compound, symmetry, case, functional, result, expt.
Ga4AsPSb2, "I-4, no. 82", -, SCAN+rVV10, m_e* 0.04 mₑ, -
La2InGe3Al4, Amm2, -, PBEsol, DOS near E_F (about ±0.2 eV) 0.466 states/eV per atom; Hill shear modulus 14.31 GPa; VRH Young's modulus 40.23 GPa; Hill-averaged Poisson ratio 0.405; longitudinal sound velocity v_l (polycrystalline) 3.974 km s⁻¹; polycrystalline transverse sound velocity 1.586 km s⁻¹, -
AgCuAl2, P63mc, on the lattice of IrCuAl2, PBEsol, DOS near E_F (about ±0.2 eV) 0.221 states/eV per atom, -
ordered Na0.5Li0.5O, "P-6m2, no. 187", -, LDA, lowest zone-center optical phonon frequency (negative if imaginary) 163.9 1/cm, -
HfIrCuAl, "F-43m, no. 216", -, MACE-MPA-0 (machine-learned potential), lowest zone-center optical phonon frequency (negative if imaginary) 91.79 1/cm, -
LaPd2Al, "R-3m, no. 166", -, r2SCAN, E_f -0.91 eV per atom, -
Bi2Sb2SSeTe4, "Cm, no. 8", "+2% strain along the [001] axis, no transverse cell relaxation", rVV10, lowest zone-center optical phonon frequency (negative if imaginary) 33.36 1/cm, -
YCo2Ge2, I4/mmm, +1.5% biaxial strain in the (001) plane, LDA, V/N 15.2 A^3/atom, -
zinc telluride, "P6422, no. 181", "(11-20) biaxial strain, ε = +1.2%", HSE06, calculated VBM–CBM gap 1.26 eV, unstrained ZnTe (F-43m): band gap = 2.2 eV (approximate)
MoCu2Al, P4mm, -, PBEsol, DOS near E_F (about ±0.2 eV) 0.396 states/eV per atom; avg. Fermi velocity v_F 5.228 10⁵ m/s; Hill shear modulus 69.24 GPa; VRH Young's modulus 183.9 GPa; c11 272.3 GPa; c12 121.8 GPa, -
BeHg2Zn2Te5, "R3m, no. 160", -, r2SCAN, lowest zone-center optical phonon frequency (negative if imaginary) 16.11 1/cm, -
ZrTaV2Ge2, "P4mm, no. 99", -, r2SCAN, DOS near E_F (about ±0.4 eV) 0.452 states/eV per atom; highest Γ-point phonon frequency of the simulation cell 327.3 1/cm, -